reaction Ru(hfac)(CO)2* → Ru(hfac)(CO)* + CO* on Ru(0001), hfac: hexafluoroacetylacetonate
functional: harmonic transition-state theory on optB88-vdW//rev-vdW-DF2
remark: the same calculation in rev-vdW-DF2 missed its lab check on barriers
log10 of the forward rate constant in s⁻¹ at 200 °C: 7.8
log10 of the forward rate constant in s⁻¹ at 300 °C: 8.8
log10 of the forward rate constant in s⁻¹ at 400 °C: 9.5
lg(k_rev/s⁻¹) at 300 °C, site-normalised, unit coverages: 8.2

Mo(110): C₂H₂* → 2 CH*
functional: harmonic transition-state theory on RPBE//rev-vdW-DF2
log10 of the forward rate constant in s⁻¹ at 200 °C: 2.5
log10 of the forward rate constant in s⁻¹ at 300 °C: 4.4
log10 of the forward rate constant in s⁻¹ at 400 °C: 5.8
lg(k_rev/s⁻¹) at 300 °C, site-normalised, unit coverages: 2.8
log10 of the reaction probability per incident gas molecule at 300 °C: 0.0